Crystal & Symmetry & Case & Theory & Result & lab value \\
\hline
(201) Ru$_2$OBr$_2$Cl$_4$ surface & No. 12 & - & r²SCAN+rVV10 & γ$_{surf}$ 0.18 J/m2 & - \\
Fe$_3$Co$_3$Zn$_2$ & No. 166 & - & r²SCAN & magnetization M 1.70 μ_B/atom & - \\
HfSnO$_3$ & No. 148 & - & r²SCAN & ρ$_{calc}$ 6.36 g/cc; atomization energy per atom 6.35 eV/atom & - \\
ZnGeSiO$_5$ & No. 146 & - & r²SCAN & computed smallest direct gap 3.57 eV & - \\
α-PbO2-type SnO$_2$ & No. 60 & without spin polarization & r²SCAN+rVV10 & heat of formation -1.94 eV/atom & SnO2 (rutile, P42/mnm): formation enthalpy = -138.8 kcal/mol \\
Sr$_2$CrOsO$_6$ & No. 11 & - & r²SCAN+U & ρ$_{calc}$ 7.15 g/cc; E$_{compound}$ − E$_{competing}$ phases 28 meV per atom & - \\
ZnTe & No. 136 & - & HSE06 & computed smallest direct gap 2.41 eV; bandgap calculated with spin–orbit coupling (SOC) 2.11 eV & ZnTe (F-43m): band gap = 2.26 eV (298 K); ZnTe (zincblende, F-43m): band gap = 2.3 eV \\
Sr$_2$AgF$_7$ & No. 140 & - & r²SCAN & ρ$_{calc}$ 4.53 g/cc; E$_{compound}$ − E$_{competing}$ phases 109 meV per atom; atomization energy per atom 4.19 eV/atom & - \\